Calculated properties

At the HSE06 on r2SCAN geometries level, an In atom (with a share of the trapped electrons; neighbours O at 2.13, 2.14, 2.17 and 2.19 Å; nearest metal In at 2.72 Å; 1.77 Å from the defect) at an O vacancy (charge 0; the missing O was bonded to 3 In; nearest metals In at 1.8 Å, In at 2.0 Å, In at 2.5 Å, Zn at 3.4 Å and Ga at 3.5 Å) in amorphous In-Ga-Zn-O (In:Ga:Zn = 2:3:1) (remark: such values missed their lab check, which had only other elements; a learned potential made the glass) shows a ¹¹⁵In quadrupolar coupling constant C_Q of 284 MHz and an EFG asymmetry parameter η of 0.20.

At the r2SCAN level, an In atom (bonded to 6 O; 3.71 Å from the defect) (the lower in coupling of 2 such) at an O vacancy holding one H (charge -1; as H on metal; the missing O was bonded to 2 In, 1 Ga and 1 Zn; nearest metals Zn at 2.0 Å, Ga at 2.1 Å, In at 2.3 Å, In at 2.5 Å and In at 3.2 Å) in amorphous In-Ga-Zn-O (In:Ga:Zn = 3:1:1) (remark: such values missed their lab check, which had only other elements; a learned potential made the glass; it may ionize in a larger cell; metals trap two of the electrons, and in HSE06 such forms are almost never as stable as charge +1) shows a ¹¹⁵In quadrupolar coupling constant C_Q of -94 MHz and an EFG asymmetry parameter η of 0.67.

At the r2SCAN with semicore states level, an In atom (bonded to 5 O at 2.05 to 2.23 Å) in amorphous In-Ga oxide (In:Ga = 2:1) (defect-free, quenched sample 3) (remark: such values missed their lab check, which had only other elements; a learned potential made the glass) shows a ¹¹⁵In quadrupolar coupling constant C_Q of 116 MHz.

According to HSE06 on r2SCAN geometries, an In atom (bonded to 6 O; 3.87 Å from the defect) at an O vacancy holding two H (charge 0; as two H on metals; the missing O was bonded to 3 In and 1 Ga; nearest metals Ga at 2.1 Å, In at 2.2 Å, In at 2.2 Å, In at 2.3 Å and In at 3.6 Å) in amorphous In-Ga oxide (In:Ga = 3:1) (remark: such values missed their lab check, which had only other elements; a learned potential made the glass) has a ¹¹⁵In quadrupolar coupling constant C_Q of 93 MHz.

According to r2SCAN, an In atom (bonded to 6 O; 3.49 Å from the defect) at interstitial H (charge -1; as a hydroxyl; nearest metals In at 2.6 Å, In at 2.7 Å, In at 2.9 Å, In at 3.2 Å and In at 3.2 Å) in amorphous-phase In2O3 (remark: such values missed their lab check, which had only other elements; a learned potential made the glass; metals trap two of the electrons, and in HSE06 such forms are almost never as stable as charge +1; includes a lasting rearrangement of the glass) has a ¹¹⁵In quadrupolar coupling constant C_Q of 244 MHz and an EFG asymmetry parameter η of 0.74.

According to HSE06 on r2SCAN geometries, an In atom (bonded to 5 O and 1 H; to 5 O without the defect; 1.96 Å from the defect) at interstitial H (charge -1; as H on metal; nearest metals In at 2.0 Å, In at 2.0 Å, Zn at 2.6 Å, Zn at 3.0 Å and Ga at 3.2 Å) in amorphous In-Ga-Zn-O (In:Ga:Zn = 5:1:3) (remark: such values missed their lab check, which had only other elements; a learned potential made the glass; usually not the lowest form at this charge) has a ¹¹⁵In quadrupolar coupling constant C_Q of 165 MHz.

According to HSE06 on r2SCAN geometries, an In atom (bonded to 5 O; 3.54 Å from the defect) at interstitial H (charge -1; as H on metal; nearest metals Zn at 1.7 Å, Zn at 1.8 Å, Zn at 2.8 Å, Zn at 3.1 Å and In at 3.5 Å) in amorphous ternary oxide containing indium and zinc in a mole ratio of 1 to 1 (remark: such values missed their lab check, which had only other elements; a learned potential made the glass; usually not the lowest form at this charge) has a ¹¹⁵In quadrupolar coupling constant C_Q of 217 MHz.

At the HSE06 on r2SCAN geometries level, an In atom (bonded to 6 O; 2.76 Å from the defect) at interstitial H (charge -1; as a hydroxyl; nearest metals In at 2.4 Å, In at 2.7 Å, In at 2.8 Å, In at 2.8 Å and Zn at 3.2 Å) in amorphous ternary oxide containing indium and zinc in a mole ratio of 5 to 1 (remark: such values missed their lab check, which had only other elements; a learned potential made the glass; it may ionize in a larger cell; metals trap two of the electrons, and in HSE06 such forms are almost never as stable as charge +1; includes a lasting rearrangement of the glass) shows a ¹¹⁵In quadrupolar coupling constant C_Q of 295 MHz.